Computed values

| compound | space group | functional | compression modulus [GPa] |
|---|---|---|---|
| Mg₅Pt₆Ga | Immm | r2SCAN | 148 |
| Cu₁₀Hg₃Zn₂Sn₅S₂₀ | C2 | r2SCAN | 74 |